Computed values

When a substitutional Ir impurity at the In site in corundum-type In2O3 (R-3c, #167) (1 in 12) is calculated with M05-2X (remark: doubtful), the calculated largest gap near E_F is 4.759 eV. Experimentally, undoped In2O3 (corundum type, R-3c) has a band gap of 3.0 eV (approximate).

When a substitutional B impurity at the Si site (site 2 of 5) in orthorhombic ordered Ge0.125Si0.875 (Pmm2, #25) (1 in 28) is calculated with GGA-PBEsol, the calculated HOMO-LUMO gap is 0.000 eV.

We ran HSE12s on the (100) facet of monoclinic Co2Ge3O8 (C2/m, #12) (14.3 Å film) (remark: doubtful: it includes the strain energy of another functional's geometry) and found that its E_surf is 0.6 J/m².

When tetragonal intermetallic Rh2Pt (I4/mmm, #139) is calculated with PET-OMAD-S (machine-learned potential), the volume per atom is 14 A^3/atom.

When monoclinic intermetallic Nb4Co3Ni3Al2 (Pm, #6) is calculated with r²SCAN, the volumetric mass density is 8.194 g/cm³, the mean distance to the closest neighbouring atom is 2.480 Å, the a-axis lattice constant is 4.857 Å, the b-axis lattice constant is 7.647 Å, the lattice parameter c is 4.881 Å and the β (conventional cell) is 119.5 °.

We ran HSE06+D3(BJ) on orthorhombic La2SeSTe4 (Amm2, #38) and found that its calculated energy gap is 0.0 eV.

When orthorhombic ordered Ga0.2Al0.8N (Immm, #71) is calculated with r²SCAN, the calculated direct band gap is 4.166 eV.

We ran HSE on a (10-10) film of Sr2Pt3Zn6 (about 13 Å thick (on the ordered crystal's own axes), with Au for the outermost Pt) and found that its calculated energy gap is 0.0 eV.